DFT results

HCO adsorbed on Mo(110) precovered with 5.3 I per nm², 1.12 nm² cell by RPBE//rev-vdW-DF2 (remark: the same calculation in rev-vdW-DF2 missed its lab check on clean surfaces) => formation energy (against CH4(g), H2O(g) and H2(g)) 1.85 eV, change in adsorption energy from the clean surface (positive if weaker) 0.89 eV
CH2OH adsorbed on Ru(0001) precovered with 3.1 Me-amd per nm², 1.59 nm² cell, Me-amd: N,N'-dimethylacetamidinate by r²SCAN+rVV10//rev-vdW-DF2 (remark: the same calculation in rev-vdW-DF2 missed its lab check on clean surfaces) => formation energy (against CH4(g), H2O(g) and H2(g)) 1.13 eV